DFT results

Rb2Mn3Se4 [No. 72] by GGA-PBEsol (remark: not the ground state) => largest spin moment on one atom 4.323 μB
MnS2O6F2 [No. 147], isolated sheet, 2-layer stack by LDA+U => largest spin moment on one atom 4.642 μB, hole mass (harmonic mean over directions) 1.874 m_e